Calculated properties

When a sheet of BiAs2Sb3Se4Te5 is calculated with DFT-LDA, the mean distance to the nearest neighbour is 2.812 Å, the height between the outermost atoms is 7.002 Å, the lattice constant a is 4.032 Å, the lattice constant b is 21.06 Å, the mean distance from Bi to its 6 nearest neighbours is 2.992 Å and the mean distance from As to its 6 nearest neighbours is 2.818 Å.
We ran DFT-LDA on a two-dimensional (2D) nanosheet of 3R-MoS$_{2}$ in R3m (4-layer-thick film) (remark: doubtful) and found that its electron affinity is 4.68 eV. In experiments on MoS2 (P63/mmc), the electron affinity is 4 eV.